crystal, space group, theory, result
NdCu4Al8, I4/mmm, r2SCAN meta-GGA, imaginary part of the dielectric constant due to interband transitions at 0.5 eV 84; imaginary part of the dielectric constant due to interband transitions at 0.75 eV 76; imaginary part of the dielectric constant due to interband transitions at 1 eV 47; imaginary part of the dielectric constant due to interband transitions at 1.25 eV 47; imaginary part of the dielectric constant due to interband transitions at 1.5 eV 37; imaginary part of the dielectric constant due to interband transitions at 2 eV 31
Sc4IrPt2, R-3m, r2SCAN meta-GGA, imaginary part of the dielectric constant due to interband transitions at 3 eV 7.9; imaginary part of the dielectric constant due to interband transitions at 5 eV 11